First-principles data

Q: What does r2SCAN+U give for FeMoO₄Cl [P4/nmm, no. 129]?
A: The calculated ∂Eg/∂(ln V) is 0.92 eV, the calculated direct band gap deformation potential ∂Eg,dir/∂ln V is 0.89 eV and the logarithmic volume derivative of the magnetic moment is 0.16.

Q: What does r2SCAN give for schuetteite (Hg₃O₂(SO₄)) [P3₁, no. 144]?
A: The calculated ∂Eg/∂(ln V) is 0.97 eV and the calculated direct band gap deformation potential ∂Eg,dir/∂ln V is 3.98 eV.

Task: estimate the r2SCAN result for NiTiSnS₃ [P2₁/m, no. 11].
Answer: calculated ∂Eg/∂(ln V) 0.77 eV and calculated direct band gap deformation potential ∂Eg,dir/∂ln V 0.78 eV

Task: estimate the r2SCAN result for GeTe₂F₁₂ [Pnnm, no. 58].
Answer: calculated ∂Eg/∂(ln V) 1.79 eV and calculated direct band gap deformation potential ∂Eg,dir/∂ln V 1.52 eV

Q: What does r2SCAN give for AgCu₂F₈ [P2₁/c, no. 14]?
A: The calculated ∂Eg/∂(ln V) is 0.60 eV, the calculated direct band gap deformation potential ∂Eg,dir/∂ln V is 0.63 eV and the logarithmic volume derivative of the magnetic moment is 0.09.